DFT results

Al_Hf–V_O pair at the 180° domain wall lying in the (010) plane of the polar o-phase (Pca2₁) of Hf0.5Zr0.5O2, with the tetragonal pattern reversed and the polar layers in register, which is locally Pbca, cations ordered in planes that alternate along c, charge +1, defect at (0, 0, 0) and (-0.25, -0.25, 0.25) of the non-polar parent's cell, 3-fold O site, one defect per 53 Å² of wall by r2SCAN+rVV10 => shortest aluminum bond at the most stable domain-wall position 1.81 Å, q_Bader(Al) at the most stable domain-wall site 2.59 e, shortest bond distance around Al in the more stable domain 1.81 Å, Bader charge of Al in its preferred domain 2.59 e
Al-doped 180° (100) domain wall (Al on the Hf site) in the polar orthorhombic Pca2_1 phase of HfO2, DW type: tetragonal pattern conserved with no polar-layer offset, charge: -1, defect position in nonpolar parent cell: (0, 0, 0), DW area per defect: 51 Å² by r2SCAN+rVV10 => shortest aluminum bond at the most stable domain-wall position 1.88 Å, q_Bader(Al) at the most stable domain-wall site 2.60 e, shortest bond distance around Al in the more stable domain 1.89 Å, Bader charge of Al in its preferred domain 2.59 e